Computed values

| compound | symmetry | theory | cell volume per atom [A^3/atom] |
|---|---|---|---|
| tetragonal Mo2CoNi | No. 139 | SevenNet-l3i5 (machine-learned potential) | 13.1 |
| CrHfN2 | I41/amd | PBEsol | 10.2 |